DFT results

Formula & Symmetry & Method & Remark & Total magnetic moment per atom [μB/atom] \\
\hline
TiV$_{3}$B$_{8}$ & P6/mmm, #191 & r²SCAN & - & 0.00 \\
InV$_{2}$O$_{4}$ & I4$_{1}$/amd, #141 & r²SCAN+U & - & 0.00 \\
Cs$_{3}$PrN$_{2}$ & P$\bar{4}$2$_{1}$m, #113 & r²SCAN & 4f moments left out & 0.00 \\
La$_{2}$HfO$_{4}$ & I4/mmm, #139 & r²SCAN & - & 0.00 \\
2H-chromium disulfide & - & r²SCAN & - & 0.00 \\
HfVZn$_{2}$ & R3m, #160 & r²SCAN & the magnetic order is undecided & 0.15 \\
Na2OsF7 & Fd-3m & r²SCAN & - & 0.00 \\
In$_{2}$MoO$_{5}$ & P2$_{1}$/c, #14 & HSE06 & - & 0.00 \\
MnFeH2 & P4/mmm & PBEsol & the magnetic order is undecided & 0.00 \\
NaZnP & P6$_{3}$/mmc, #194 & r²SCAN & - & 0.00 \\
SiPN3 & Cc & r²SCAN & - & 0.00 \\
antimony sulfoiodide & Pnma, #62 & r²SCAN & - & 0.00 \\